{"formula": "TcTi2O6", "sg": "Pbcn, no. 60", "xc": "DFT-r2SCAN", "formation energy [eV atom⁻¹]": -2.75}
{"formula": "Mo2YN3", "sg": "Cmmm, no. 65", "xc": "DFT-r2SCAN", "calculated density [g cm⁻³]": 7.05, "cohesive energy per atom [eV atom⁻¹]": 5.76, "DOS(EF) [per eV per atom]": 0.476}
{"formula": "CuAu-type GaCuSe2", "xc": "DFT-r2SCAN", "bulk modulus B [GPa]": 70, "expt.": "GaCuSe2 (chalcopyrite, I-42d): bulk modulus = 71 GPa"}
{"formula": "ReTaLaO6", "sg": "P-4n2, no. 118", "xc": "DFT-r2SCAN", "stabilization energy of the most stable spin configuration found, collinear or not, relative to the trial's own configuration [meV per magnetic atom]": 2.7, "energy lowering due to spin noncollinearity with the structure frozen [meV per magnetic atom]": 1.8, "spin-spin angle θij of the nearest noncollinear pair [deg]": 150, "E(lowest collinear) − E(noncollinear) [meV per magnetic atom]": 2.7, "noncoplanar stabilization energy relative to the most stable coplanar or collinear spin configuration [meV per magnetic atom]": 0.0, "stabilization energy of the lowest collinear or noncollinear state relative to the ferromagnet [meV per magnetic atom]": 226}